First-principles data

At the LAK level, Te substituting for Cl in a sheet of PbCl2 (plumbous chloride) (12.5% Te doping) shows a calculated widest gap near the Fermi level of 2.429 eV and a calculated gap between filled and empty levels of 0.000 eV.
According to DFT (PBE), a 2D slab of GeBiInTe4 (in-plane strain ε_xx = ε_yy = +1%) has a lattice constant a of 4.377 Å and a height between the outermost atoms of 10.64 Å.
According to GLLB-SC, matlockite-type BaFCl has a hole mass (harmonic mean over directions) of 1.809 m_e.
At the DFT (PBEsol) level, a neutral Cu-on-Si antisite in Cu2ZnSiSe4 [I-4] (32-atom cell, from the pure elements) shows a defect formation energy of 1.2 eV.